Simulation summary

[RPBE on r2SCAN+rVV10 geometries] clean (111) surface of aluminum: workfunction = 3.97 eV
[PBEsol ΔSCF on r2SCAN+rVV10 geometries] dehydrated a-SiO₂ surface carrying free OH groups (1.4 per nm²) alongside strained, exposed Si atoms, S atom (bonded to H and C, and to Si of the surface) of intact adsorbed EtSH, adsorbed at an areal density of 0.69/nm² (remark: not checked against measurements; one small patch, and a learned potential made the glass; the surface is metastable, as it has a lower form; at best metastable, as a reacted form is lower): S 2p3/2 binding energy shift vs. S bound to H and C in gaseous EtSH = 1.62 eV
[r2SCAN+rVV10] anatase TiO2 with 2 Al for Ti and 1 O vacancy in 8 formula units, lowest arrangement found, (101) film at +2% biaxial strain, space group P-1 (remark: not checked against measurements; for one orientation of the dopants): O contribution to the valence band maximum = 0.95, titanium character of the conduction-band-edge states = 0.97
[harmonic transition-state theory on RPBE//rev-vdW-DF2] CHCHC(O)CHCCHC* → CCHCCHCO* + C₂H₂* on Ni(111): base-10 logarithm of the forward reaction rate constant in s⁻¹ at 200 °C = 6.9, base-10 logarithm of the forward reaction rate constant in s⁻¹ at 300 °C = 8.0, base-10 logarithm of the forward reaction rate constant in s⁻¹ at 400 °C = 8.8, log10 of the reverse reaction rate per site in s⁻¹ at unit coverages and 300 °C = 3.3
[B2GP-PLYP-D3(BJ)//ωB97X-D3(BJ)] gaseous Re(O)H, name: hydridooxorhenium (remark: not checked against measurements; a ground state's spin is unsure): IP_vert = 9.03 eV, adiabatic ionization energy (AIE) = 8.42 eV, EA_vert = 1.05 eV, adiabatic electron affinity = 1.18 eV
[r2SCAN with semicore states] amorphous oxide with a metal composition of In:Ga:Zn = 2:1:2, In atom (bonded to 6 O at 2.08 to 2.40 Å), defect-free, melt-quenched sample 1 (remark: such values missed their lab check, which had only other elements; a learned potential made the glass): ¹¹⁵In quadrupolar coupling constant C_Q = 260 MHz
[r2SCAN on r2SCAN+rVV10 geometries] SiBCN (amorphous, 8 at% H, model formula Si₂₈B₂₄N₅₄C₈H₁₀), one N2 molecule, most favorable site in one cell, center to nearest glass atom 3.06 Å before insertion, shortest contact after insertion 2.64 Å for N–H (remark: not checked against measurements; the glass is a bond-switching model; for the intact gas, which may also react with the glass): solution energy E_sol (gas-phase reference, negative = bound) = -0.12 eV
[HSE06 ΔSCF on r2SCAN geometries] InGaZnO₄ (amorphous), Ga atom (neighbours O at 1.86, 1.89, 1.94, 2.07 and 2.08 Å; nearest metal Ga at 3.05 Å; 2.65 Å from the defect) at interstitial H (charge +1; as a hydroxyl; nearest metals Ga at 2.4 Å, Ga at 2.7 Å, Zn at 2.7 Å, Ga at 2.8 Å and Ga at 3.2 Å) (remark: not checked against measurements; a learned potential made the glass; includes a lasting rearrangement of the glass; without the cell's charged background, about 0.2 eV higher per unit of positive charge): Ga 2p XPS binding energy shift vs. the mean over Ga atoms in the defect-free film = 0.48 eV
[r2SCAN] amorphous oxide with a metal composition of In:Ga:Zn = 5:1:3, O atom (bonded to 3 In and 1 Zn; 3.02 Å from the defect) at an O vacancy holding two H (charge +2; as one H on metal and a hydroxyl; the missing O was bonded to 2 In and 1 Zn; nearest metals In at 2.0 Å, In at 2.1 Å, Zn at 2.3 Å, In at 3.2 Å and Zn at 3.3 Å) (remark: not checked against measurements; a learned potential made the glass; without the cell's charged background, about 0.2 eV higher per unit of positive charge; with the core hole its sign may differ): O 1s binding energy shift without final-state effects, relative to the O average in the defect-free film = 0.89 eV, O 1s BE shift (initial state only, same atom, defective minus pristine) = -0.16 eV
[PBEsol] In3 cluster adsorbed on clean GaN(101̄0), lowest-energy geometry found, no chemical reaction with the support (remark: the same calculation in r2SCAN+rVV10 missed its lab check): energy released per atom when isolated adatoms aggregate into the cluster (positive if exothermic) = 0.33 eV, detachment energy of one atom to an isolated adatom = 0.59 eV, E_b = (E_slab + n E_atom − E_cluster/slab)/n = 2.47 eV
[LC-ωPBE-D3(BJ)/SMD//B3LYP-D4 with no outer waters] the aqueous conversion of [Co(C6H4O2)2]²⁻ (distorted tetrahedral, quartet, ligand bound by 4 phenolic O) to [Co(C6H4O2)2(H2O)]²⁻ (trigonal bipyramidal, quartet, ligand bound by 4 phenolic O), balanced by liquid water; ligand, in any protonation state: catecholate (remark: not checked against measurements): Gibbs energy change under standard-state conditions at 25 °C = 25.7 kJ/mol
[PW6B95-D3(BJ)//ωB97X-D3(BJ)] the gas-phase oxidative addition CoCp(CO) + SiH2Cl2 → Co(SiH2Cl)CpCl(CO) (remark: the same calculation in ωB97M-V missed its lab check on transition metals' reaction enthalpies): enthalpy of reaction at 298 K = -32.9 kJ/mol
[rev-vdW-DF2] solid Zn(C7H10N2)(acac)2 (C7H10N2 has SMILES CN(C)c1ccncc1), molecular crystal, space group Fdd2, 2 formula units per primitive cell: density ρ = 1.484 g/cm^3, length of the shortest crystallographic axis = 11.204 Å, median(a, b, c) = 11.337 Å, largest unit cell dimension = 27.184 Å
[r2SCAN+rVV10//rev-vdW-DF2] the reaction Al(CH3CH(CH2)CH3)2(EtCp)* → Al(CH3CH(CH2)CH3)2* + (EtCp)* on Al-terminated RuAl(100) (remark: this method puts whole depositions too far uphill): reaction energy relative to isolated adsorbed species, without coadsorbate interactions = 0.06 eV
[RPBE] F at the coincidence heterointerface of Rh(111) on Si-terminated 3C-SiC(111), interfacial solute density of one atom per 0.75 nm², 4:3 surface cells in coincidence at 30°, SiC side strained by 0.7% and 0.7% (remark: the same calculation in r2SCAN missed its lab check; an idealized interface, with no sites tried inside the SiC; the conductor would break within itself first): effect of solute on work of separation, per solute atom, Rice-Wang (positive = cohesion-enhancing, negative = embrittling), Rh-side fracture surface carrying the solute = -1.43 eV
[rev-vdW-DF2] reaction Ru(chd)(CO)3* + O* → Ru(cyclo[CH2CHCHCHCHCH])(CO)3* + OH* on Ru(0001) precovered with 5.0 O per nm², 1.59 nm² cell, chd: 1,3-cyclohexadiene (remark: this method missed its lab check on clean surfaces' barriers): E_TS − E_IS, with the reactants adsorbed separately as the initial state = 1.42 eV
[B2GP-PLYP-D3(BJ)//ωB97X-D3(BJ)] Rh⁻ production from gas-phase RhI by electron attachment with I atom loss (remark: not checked against measurements; includes a large, rough spin-orbit shift; an atom's spin-orbit lowering may be too small): thermodynamic threshold (T = 0 K) = 1.67 eV
[r2SCAN] zinc-blende Si₀.₅Ge₀.₅, hydrogen–hydrogen defect pair (Hᵢ–Hᵢ), an ordered alloy, charge 0, C2v symmetry, local vibrational mode: the 3rd highest of 4, mainly a rattling of the whole H2 molecule: harmonic vibrational frequency = 694 1/cm, harmonic wavenumber for a supercell of 64 lattice sites with single-k-point sampling = 711 1/cm, harmonic LVM frequency ω after D substitution of both H atoms in the defect = 499 1/cm
[RPBE//rev-vdW-DF2] cleavage of adsorbed SiO into coadsorbed O and Si on an Mo(110) surface with a preexisting Si coverage of 16.9 nm⁻², cell cross-section 1.12 nm^2 (remark: not checked against measurements; the surface itself rearranges; the layer rearranges into a higher form than its reference, and a lower one may exist): reaction energy relative to isolated adsorbed species, without coadsorbate interactions = -0.25 eV
[PBEsol ΔSCF on r2SCAN+rVV10 geometries] hydrogen-passivated Si(100)-2×1 surface with a single H on every dimer atom, O atom (in CO; bonded to C) of reacted CO (inserted into a surface Si-Si bond), adsorbed at an areal density of 0.85/nm² (remark: not checked against measurements; other products may be lower; less sure, as electrons probably drifted into a level that the hole pulls down): O 1s CLS vs. C-bonded O in gas-phase CO = -7.15 eV
[rev-vdW-DF2//r2SCAN+rVV10] fluorine-passivated α-Al₂O₃(0001) with 15.3 fluorine atoms per nm², reaction Al(acac)2* + F* + Sn(acac)2(g) → Al(acac)3* + SnF(acac)(g) at a top Al atom (originally bonded to 3 O and 3 F), 1.37 nm^2 surface supercell (remark: not checked against measurements; a state may be metastable): reaction energy of ligand uptake = 0.45 eV
[transition-state theory on r2SCAN+rVV10] amorphous HfO2 with 6.7 OH per nm², reaction SiMe2(nBu)(NMe2) → SiMe2(nBu)* + NMe2* (SiMe2(nBu)(NMe2) = butyl(dimethylamino)dimethylsilane), 1.19 nm² cell, gas at 10 Pa (remark: this method missed its lab check on sticking probabilities; a lower path may exist; crowded by its periodic images; one patch of a glass that a learned potential made; the product can fall back, so it assumes a further step that takes 1 s; with estimated vibrations): log10 of the net rate per site in s⁻¹ at 150 °C, ignoring competing reactions = -21.3, log10 of the net rate per site in s⁻¹ at 250 °C, ignoring competing reactions = -20.5, log10 of the net rate per site in s⁻¹ at 350 °C, ignoring competing reactions = -20.0, log10 of the net rate per site in s⁻¹ at 450 °C, ignoring competing reactions = -19.7
[ωB97M-V//ωB97X-D3(BJ)] vapor-phase dissociation of [CuF]2 to two CuF molecules (remark: not checked against measurements): BDE(0 K) = 1.77 eV
[LDA on r2SCAN+rVV10 geometries] slab model of the antipolar orthorhombic Pbca Hf₀.₅Zr₀.₅O₂ (211) surface (free-standing, 5 cation layers), Miller indices referred to a 10.0 × 5.2 × 5.1 Å cell, alternating Hf and Zr planes, clean surface (remark: not checked against measurements): surface energy σ (mean of both faces) = 1.49 J/m2, total energy relative to the bulk m-phase (P21/c) = 446.2 meV per cation, bulk energy difference ΔE, parent phase minus monoclinic (P21/c) phase = 26.8 meV per cation, abs. face-to-face vacuum-level offset = 0.04 eV
[r2SCAN on HSE06 geometries] hexagonal lanthanum sesquioxide, nitrogen-for-oxygen substitution, charge 0, spin 1/2, on the O site with 6 La at a mean 2.73 Å, about D3d symmetry, nucleus: La with 6 O at 2.35 to 2.73 Å and 1 N at 2.76 Å, 2.76 Å from the atom with the most spin, mean of 6 alike: spin-up minus spin-down electron count in the atom's Voronoi cell = 0.006 electrons
[PW6B95-D3(BJ)//ωB97X-D3(BJ)] the reactant complex of the gas-phase oxidative addition Ir(acac)(cod) + HI → IrH(acac)(cod)I, singlet; acac: acetylacetonate, cod: 1,5-cyclooctadiene (remark: not checked against measurements): enthalpy change from the free reactants at 298 K = -49.2 kJ/mol
[CCSD(T)//PBE0-D3(BJ)] the gas-phase reaction IrCp(CO)(N2) → IrCp(N2) + CO (remark: not checked against measurements): BDE_298 = 267.9 kJ/mol
[r2SCAN+rVV10] clean Rh(111) surface after uptake of 5.4 H atoms/nm², removal of one surface atom as Rh(g), 0.75 nm^2 surface supercell (remark: not checked against measurements; an upper bound; its electronic state is in doubt; r2SCAN+rVV10's magnetism here may be an artefact): lowest removal energy found among the sites, with any ligands supplied by the surface = 7.14 eV
[HSE06 (partly with r2SCAN force constants) + T-matrix and Boltzmann transport] MgO (space group Fm-3m), As on O's site, charge +1, 2 unpaired electrons, no free-carrier scattering, 1e20 defects/cm³, 300 K, relaxation-time approximation (remark: the same calculation in r2SCAN missed its lab check on dopants that give free carriers; the defect's scattering is probably a little low; leaves out scattering by the defect's spin or reorientation): phonon frequency at 50% thermal conductivity accumulation = 5.6 THz, Λ_ph at 50% cumulative κ_ph = 25 nm
[a mean-field microkinetic model on optB88-vdW//rev-vdW-DF2 (worse than guessing on published processes)] thermal ALD of NbSi2 on Si-terminated NbSi2(10-12) from Nb(CH3)3Cl2, then SiH3Cl, doses: 10 Pa for 2 s then 100 Pa for 10 s, with 5 s purges (remark: this model missed its lab check; the model has no sink for the precursor's carbon, so any that stays limits growth; some by-products' volatility is assumed; saturation is unsure, as dense layers rebuild the surface; no growth of NbSi2, with solid SiC favoured; that may be false, as this functional puts deposition too far uphill): net GPC (Nb, 100 °C) = 0.00 atoms/nm², net GPC (Si, 100 °C) = 0.00 atoms/nm²
[harmonic transition-state theory on rev-vdW-DF2] H-transfer step from adsorbed CCH₂CH₂CHCCH₂CHC to the Ir(211) surface, CCH₂CH₂CHCCH₂CHC* → CCH₂CH₂CCCH₂CHC* + H* (remark: this method missed its lab check on barriers): base-10 logarithm of the forward reaction rate constant in s⁻¹ at 200 °C = 4.4, base-10 logarithm of the forward reaction rate constant in s⁻¹ at 300 °C = 5.9, base-10 logarithm of the forward reaction rate constant in s⁻¹ at 400 °C = 7.0, log10 of the reverse reaction rate per site in s⁻¹ at unit coverages and 300 °C = -1.1
[HSE06//r2SCAN+rVV10] rearranged NH₂/NH-terminated amorphous Si₃N₄ after adsorption of 1.7 HCl/nm², 1.16 nm^2 surface supercell (remark: a rebuilt layer, which a real surface needn't reach; one patch of a glass that a learned potential made): vacuum level offset between the modified and unmodified surfaces (modified minus unmodified), referenced to the bulk-like region of the slab = 0.52 eV